Simulation summary

crystal, space group, case, functional, remark, me* [m_0], expt.
K4Na2SbBi, P-6m2, -, WC, doubtful: the gap is so narrow that the bands may be inverted, 0.07, -
KMg4PAs2, "P4/mmm, tetragonal", -, HSE06, -, 0.39, -
C4H10F4GeS2, "P21/c, monoclinic", -, r2SCAN+D3(BJ), doubtful, 3.53, -
Na2SiSe3, "Cmc21, orthorhombic", -, r²SCAN, doubtful, 0.76, -
lutetium fluoride, "Pmmn, orthorhombic", on the lattice of LaF3, r²SCAN, doubtful: it relaxed to a cell whose proportions differ from the given one's by over 8%, 0.50, -
Ag2HgSiS3Se, Cm, -, LDA, doubtful: the gap is so narrow that the bands may be inverted, 0.11, -
silver thiogallate, "R-3m, rhombohedral", +1.5% shear strain between [11-20] and [1-100], PBEsol+D3, doubtful, 0.31, -
ScCuS2, "R-3m, rhombohedral", -, HSE06, -, 0.70, -
Ca2Al2Se5, P-3m1, -, PBEsol+D3(BJ), -, 0.19, -
Kr, Im-3m, at 2 GPa, rVV10, -, 0.38, "Kr (solid, Fm-3m) at ambient pressure: electron mass = 0.5 m_e (from Wannier series of methyl iodide impurity, impurity absorption spectra)"
C2H4Bi4, "Cc, monoclinic", -, rVV10, -, 0.52, -
copper cadmium germanium sulfide, "P1, triclinic", -, GGA-PBEsol, doubtful: the gap is so narrow that the bands may be inverted, 0.07, -